Simulation summary

| crystal | theory | remark | shortest Re-Re distance [Å] |
|---|---|---|---|
| the (11-27)[1-100] symmetric tilt grain boundary in hcp Re | r²SCAN | may depend on the cell's size | 2.45 |